When MoCl5 adsorbed on a full inhibitor layer of (dimethylamino)trimethylsilane (bound by SiMe3(NMe2) → SiC5H14N* + ½ H2; 2.0 per nm²) on bare Co(0001) (1.47 nm² cell) is calculated with rev-vdW-DF2//r2SCAN+rVV10 (remark: not checked against measurements; the inhibitors move aside, over an unknown barrier), the molecular adsorption energy (negative if bound) is -3.99 eV.

We ran PBEsol on the band of the Si-O stretch of OH bonded to Si (mixed with the motion of the slab's own bonds; 2 modes per cell) at the reacting site after the step O-H* + Si(nPr)(OMe)3 → O-Si(nPr)(OMe)2* + MeOH on amorphous SiO2 with 4.1 OH per nm² (1.5 nm² cell) (remark: not checked against measurements; one small patch, and a learned potential made the glass; the product may have lower forms; less sure, as it couples to atoms that were held; rough, from few k-points) and found that its infrared intensity (per cell, summed over both in-plane directions) is 480 km/mol.

When the gas-phase reaction RhCl(cod) + NH3 → Rh(NH2)(cod) + HCl (cod: 1,5-cyclooctadiene) is calculated with ωB97M-V//PBE0-D3(BJ) (remark: not checked against measurements), the reaction enthalpy at 298 K is 130.0 kJ/mol, the Gibbs energy of reaction at 298 K and 1 bar is 131 kJ/mol, the Gibbs energy of reaction at 500 K and 1 bar is 131 kJ/mol and the Gibbs energy of reaction at 700 K and 1 bar is 129 kJ/mol.

When a short-circuited Ru(0001)/Hf0.5Zr0.5O2(111)/Ru(0001) capacitor with a polar Pca2_1 film (6 cation planes thick, ordered alloy, hcp Ru strained to fit the film, abrupt single-domain model, polarization counted from cubic fluorite, polarized from bottom to top, with one O vacancy just above cation plane 4 from the bottom (by its place in the cubic fluorite), on a site that is threefold in the bulk, one per 45 Å², neutral cell) is calculated with LDA on r2SCAN+rVV10 geometries (remark: not checked against measurements; an energy is sensitive to spin), the vacancy formation energy (relative to O2 at 0 K, uncorrected) is 6.50 eV.

We ran LDA on wurtzite ZnO with Be on 25% of the cation sites ((0001) film at -3% biaxial strain, one quasi-random Zn36Be12O48 cell) (remark: not checked against measurements) and found that its static permittivity perpendicular to c (at fixed strain) is 8.22 and its static permittivity along c (at fixed strain) is 9.32.

We ran r²SCAN on CoB in Pnma, #62 (r2SCAN-relaxed structure, b < c < a) (remark: it has a gap, or nearly one, in some functional, so may be no metal) and found that its ballistic conductance per area (across the (111) plane) is 0.0556 ×10¹⁵ S/m².

When substitutional manganese on the tungsten site (MnW) in WC in P-6m2, #187 is calculated with optB86b-vdW on r2SCAN geometries (remark: not checked against measurements), the solution energy (against bulk Mn and bulk W) is 1.09 eV.

We ran ωB97M-V//ωB97X-D3(BJ) on the gas-phase EI fragmentation BaF2 + e⁻ → [BaF]⁺ + F + 2e⁻ (remark: not checked against measurements) and found that its thermochemical threshold energy at 0 K is 10.75 eV.

When Cu(100) with one top-layer Cu atom replaced by Al is calculated with RPBE on rescaled rev-vdW-DF2 geometries (remark: the same calculation in rev-vdW-DF2 missed its lab check on pure metals), the substitution energy (Al taken from solid Al, Cu returned to solid Cu) is -0.57 eV and the segregation energy (from the like site 5.4 Å deep, negative if this site is favored) is 0.12 eV.

When the reaction Ni(Me-amd)2(g) + 3 SiH2I2(g) → NiSi(s) + 2 CH3NC(CH3)NCH2(g) + 2 SiHI3(g) + 3 H2(g) (Me-amd: N,N'-dimethylacetamidinate) is calculated with rev-vdW-DF2 (remark: this method missed its lab check, putting depositions too far uphill), the electronic reaction energy is 0.60 eV, the reaction free energy with each gas at 1 bar (200 °C) is -1.51 eV, the reaction free energy with each gas at 1 bar (300 °C) is -1.87 eV and the reaction free energy with each gas at 1 bar (400 °C) is -2.24 eV.

When gaseous SiF3(hfac) (name: trifluoro(hexafluoroacetylacetonato)silane) is calculated with B2GP-PLYP-D3(BJ)//ωB97X-D3(BJ) (remark: not checked against measurements), the vertical ionization energy is 11.28 eV, the adiabatic ionization energy (the cation is rearranged) is 10.58 eV, the vertical electron affinity is 1.51 eV, the adiabatic electron affinity is 2.70 eV and the anion vertical detachment energy is 3.32 eV.

We ran r²SCAN on the (0001) I1 intrinsic stacking fault in InN in P6_3mc, #186 (2% biaxial tensile strain in the plane) (remark: not checked against measurements) and found that its fault energy is 56.0 mJ/m².

We ran harmonic transition-state theory on r2SCAN+rVV10//rev-vdW-DF2 on the step in which adsorbed Al(C2H5)3I and adsorbed TiI3 react to give adsorbed Al(C2H5)2I and adsorbed Ti(C2H5)I3 on Al-terminated Al3Ti(110) (remark: the same calculation in rev-vdW-DF2 missed its lab check on barriers; may include the slab's own magnetism; the barrier may be too low, as DFT didn't follow the whole path) and found that its log10 of the forward rate constant in s⁻¹ (200 °C, per site at unit coverages) is 5.0, its log10 of the forward rate constant in s⁻¹ (300 °C, per site at unit coverages) is 6.2, its log10 of the forward rate constant in s⁻¹ (400 °C, per site at unit coverages) is 7.0 and its log10 of the backward rate constant in s⁻¹ (300 °C, per site at unit coverages) is 3.6.

We ran r2SCAN+rVV10 on a CuInP2S6-type monolayer of CuInP2S6 in its polar form (the polar form is taken with its dipole pointing up, doped by two symmetric gates, carriers at 300 K, atoms held fixed) (remark: not checked against measurements; rough if the carriers fill a light pocket) and found that its Fermi level minus the valence band maximum with 10×10¹³ holes per cm² is -84 meV, its Fermi level minus the valence band maximum with 3×10¹³ holes per cm² is -15 meV, its Fermi level minus the valence band maximum with 1×10¹³ holes per cm² is 13 meV, its Fermi level minus the conduction band minimum with 1×10¹³ electrons per cm² is 71 meV and its Fermi level minus the conduction band minimum with 3×10¹³ electrons per cm² is 198 meV.

We ran r2SCAN+rVV10 on the reaction Ru(CO)3(tmm·H)* + H2 → RuH(CO)3(tmm·H)* + H* (with that H on an atom that held the fragment, and then RuC7H8O3 leaves to the gas) on a-Ta2O5 with chemisorbed Ru(CO)3(tmm·H) (OH: 4.7 nm⁻², bound through O, formed from Ru(tmm)(CO)3 + O-H*) (surface cell area 1.27 nm²) (remark: one patch of a glass that a learned potential made; the slab has a lower form) and found that its length of the new H-O bond in the product is 0.97 Å and its length of the new Ru-H bond in the product is 1.65 Å.

When the metathesis reaction NiCl2 + Si2H6 → NiHCl + SiH3SiH2Cl in the gas phase is calculated with CCSD(T)//ωB97X-D3(BJ) (remark: not checked against measurements; the saddle lies below the separated products; its basis overbinds saddles with such heavy atoms, so the barrier is probably too low), the activation enthalpy at 298 K (from separated reactants, triplet path) is 30.9 kJ/mol.

We ran ωB97X-D3(BJ) on the gas-phase ligand exchange Pt(MeCp)(CH3)3 + AlH3 → PtH(MeCp)(CH3)2 + AlH2(CH3) and found that its Pt-C distance (reacting bond in the first reactant) is 2.05 Å, its Pt-C Mayer bond order (reacting bond in the first reactant) is 0.95, its Hirshfeld charge on the Pt in the first reactant is 0.49 e, its Al-H distance (reacting bond in the second reactant) is 1.59 Å, its Al-H Mayer bond order (reacting bond in the second reactant) is 0.95 and its Hirshfeld charge on the Al in the second reactant is 0.49 e.

We ran optB88-vdW//rev-vdW-DF2 on Ti5Si3 (10-10) in P6_3/mcm, #193 (outer planes as cut: Si2/Ti2/Ti2/Ti2Si2 at depths of 0.0/0.4/0.9/2.5 Å) (remark: not checked against measurements) and found that its surface energy is 2.21 J/m2.

When the reaction TiF* + H* → Ti* + HF* on Si/Ti-terminated C54-TiSi2(131) (axes a < b < c) is calculated with optB88-vdW//rev-vdW-DF2 (remark: the same calculation in rev-vdW-DF2 missed its lab check; only an estimate, as no saddle converged), the activation barrier from the separately adsorbed reactants is 2.04 eV.

When the reaction Si-N + HBr → Si-Br + H-N of one molecule with one Si-N bond in hydrogenated amorphous silicon carbonitride (SiCN:H) with 39% H (modelled as Si36N22C28H54) (at one 1.76 Å bond picked for a low transition state, with the attacked Si bonded to 1 H, 1 N and 2 C, and the leaving N to 3 Si at angles of 112° and 128° to the bond, in the product) is calculated with r2SCAN+rVV10 (remark: the glass is a bond-switching model), the Bader charge of the attacked Si is 2.65 e, the Bader charge of the leaving N is -1.98 e, the Bader charge of the molecule's Br is -0.68 e and the Bader charge of the transferred H is 0.44 e.

When an O atom (bonded to 2 In, 1 Ga and 1 Zn; 3.03 Å from the defect) at an O vacancy holding one H (charge -1; as H on metal; the missing O was bonded to 2 In and 1 Ga; nearest metals Ga at 1.9 Å, In at 2.0 Å, In at 2.2 Å, Zn at 3.3 Å and Zn at 3.4 Å) in low-density a-InGaZnO4 model with ρ = 4.75 g·cm⁻³ is calculated with r²SCAN (remark: such values missed their lab check; a learned potential made the glass; the structure isn't a minimum in HSE06; metals trap two of the electrons, and in HSE06 such forms are almost never as stable as charge +1), the quadrupole coupling C_Q of ¹⁷O is -1.92 MHz and the field-gradient asymmetry η is 0.26.

We ran r2SCAN+rVV10 on NH3 adsorbed on 4H-SiC(000-1), with one H on each top C atom (coverage 1.02 per nm², intact) and found that its shortest nonbonded distance from adsorbate N to surface H is 2.57 Å and its largest change in N-H bond length on adsorption is 0.001 Å.

When MoSi2-type Ti2Zn in I4/mmm, #139 (r2SCAN-relaxed structure) is calculated with HSE06 + Boltzmann transport with a constant relaxation time (remark: the same calculation in r2SCAN missed its lab check on Hall coefficients for a constant mean free path), the ordinary weak-field Hall coefficient at 295 K (negative if electron-like) (field along a) is -1.30 ×10⁻¹⁰ m³/C, the ordinary weak-field Hall coefficient at 295 K (negative if electron-like) (field along c) is -0.309 ×10⁻¹⁰ m³/C and the ordinary weak-field Hall coefficient at 295 K (negative if electron-like) (averaged over directions) is -0.968 ×10⁻¹⁰ m³/C.

In the lab, Ni2Si (Pnma) shows a work function of 4.79 eV (polycrystal). When Ni2Si (0 1 1) in Pnma, #62 (outer planes as cut: Si2/Ni2/Ni2/Ni2 at depths of 0.0/0.2/1.0/1.4 Å, axes: 5.0 × 3.7 × 7.0 Å) is calculated with r2SCAN+rVV10//rev-vdW-DF2 (remark: not checked against measurements), the work function is 4.91 eV.